According to DFT (r2SCAN), a near-interface Si dangling bond with three Si back-bonds at HfSiO4/Si(001) (0.6 Å into the Si from interface 1, the upper (001) face of Si against HfSiO4, total charge +1, reaction: Si-H + H on an anion → bare Si + H2) (remark: one path at one site in one model; the H2 is bound to the site; the reactants have a lower arrangement; the same calculation in HSE06 missed its lab check) has a forward energy barrier of 0.53 eV and an energy of the final state relative to the initial state of 0.45 eV.